* polar orthorhombic (Pca21) Hf0.5Zr0.5O2 with Te on 12.5% of the cation sites, stress-free, one quasi-random Hf14Zr14Te4O64 cell, uniform polarization reversal with oxygen crossing the cation planes, through Pbcm: r2SCAN+rVV10 mean travel of the anions relative to the cations 0.737 Å, effective charge of an anion over its travel -2.17 e
* polar orthorhombic (Pca21) ZrO$_2$ with Ti on 6.25% of the cation sites, film orientation (111), biaxial strain +2%, one Zr$_{30}$Ti$_2$O$_{64}$ SQS, switching path: uniform, via Pbcm, oxygen through the cation planes: r2SCAN+rVV10 mean travel of the anions relative to the cations 0.786 Å, effective charge of an anion over its travel -2.03 e
* polar orthorhombic (Pca21) HfO2 with Sr on 3.12% of the cation sites and compensating vacancies on 1.56% of the O sites, (111) film at +1% biaxial strain, one quasi-random Hf31SrO63 cell, uniform polarization reversal with oxygen crossing the cation planes, through Pbcm: r2SCAN+rVV10 mean travel of the anions relative to the cations 0.708 Å, effective charge of an anion over its travel -2.04 e
* polar orthorhombic (Pca21) ZrO$_2$ with Ce on 18.8% of the cation sites, fully relaxed, one Zr$_{26}$Ce$_6$O$_{64}$ SQS, uniform switching through the tetragonal P4_2/nmc structure: r2SCAN+rVV10 mean travel of the anions relative to the cations 0.478 Å, effective charge of an anion over its travel -1.96 e